With r2SCAN, we obtain for Ti6In2ON in Fm-3m (remark: doubtful: it includes the strain energy of another functional's geometry) an energy of mixing from Ti3InN and Ti3InO in the Pm-3m structure of -1.167 meV/atom.